Calculated properties

Within HSE06+D3(BJ), monoclinic AgAuS in P2_1/m, No. 11 (-1% biaxial strain in the (100) plane) is found to have a calculated Eg of 0.65 eV.
orthorhombic CuGaNi in Amm2, No. 38 was studied in r²SCAN, where its volume equals 14.0 Å3/atom.
Within GGA-PBEsol, rhombohedral CdHg3S4 in R3m, No. 160 (at 0.5 GPa) is found to have a volume of 25.0 Å3/atom.
cubic Ba2O6SnTi in Fm-3m, No. 225 was studied in r²SCAN, where its calculated Eg equals 3.41 eV.